Calculated properties

HSE06-D3(BJ)//r²SCAN+rVV10 predicts that the etch step (*O)3SiH + HCl(g) → (*O)2SiHCl + *OH (HCl breaking the Si-O back bond) on hydroxylated α-cristobalite SiO₂(101) (4.9 OH/nm², single silanols) (cell area 1.63 nm²) has a calculated thin-slab energy gap before the reaction step, taking surface states into account of 7.72 eV, a pre-reaction highest occupied energy level of the slab with respect to vacuum of -9.00 eV, a lowest unoccupied level of the slab relative to the vacuum level before reaction of -1.27 eV, a calculated E_gap (thin slab, incl. surface states, TS) of 6.50 eV and a calculated bandgap of the thin slab with surface states in the adsorbed-product configuration of 7.17 eV.